{"formula": "cyclo[CH(SiH2)CHCHCHCH](ads) → cyclo[CH(SiH)CHCHCHCH](ads) + H(ads) on Mo/Si-terminated MoSi2(110) (tetragonal phase)", "xc": "RPBE//rev-vdW-DF2", "activation barrier from the adsorbed reactant [eV]": 0.26}
{"formula": "In on Hf's site near the interface of amorphous HfO2 on amorphous InGa3Zn2O8", "case": "0.6 Å into the amorphous HfO2 from interface 2, at a site bonded to 6 O", "xc": "TASK", "remark": "one site in one model; a metastable level in HSE06; includes a wider rearrangement of the stack; involves a charge at which the stack's own anions bond to each other; not converged with the cell's size; the same calculation in HSE06 missed its lab check", "transition level above valence band of amorphous InGa3Zn2O8 (+1/0) [eV]": 1.23}
{"formula": "IrAl(110) slab with one Rh atom substituted at the Ir site 4.4 Å below its Al/Ir-terminated surface", "xc": "r2SCAN+rVV10 on rescaled rev-vdW-DF2 geometries", "remark": "the same calculation in rev-vdW-DF2 missed its lab check on pure metals", "substitution energy (Rh taken from solid Rh, Ir returned to solid Ir) [eV]": -0.19}
{"formula": "substitutional Si on the C site near the SiO2/4H-SiC(1-100) interface", "case": "a-SiO2 side, 0.2 Å from interface 2, local coordination 1 O + 3 Si", "xc": "r²SCAN", "remark": "one site in one model; its depth differs with its charge; the same calculation in HSE06 missed its lab check", "transition level above valence band of 4H-SiC (+1/0) [eV]": 0.33}